Simulation summary

Q: What does HSE06 give for a defect pair of substitutional boron on the aluminum site and substitutional boron on the aluminum site in wurtzite AlN [#186] (charge -1, spin 1/2, about C1 symmetry, nucleus: Al with 4 N at 1.88 to 1.93 Å, 2.47 Å from the atom with the most spin) (remark: this charge is never the stable one; the isotropic part lacks core polarization)?
A: The isotropic ²⁷Al hyperfine coupling a is -10.7 MHz and the axial ²⁷Al hyperfine coupling b (A∥ = a + 2b) is 5.85 MHz.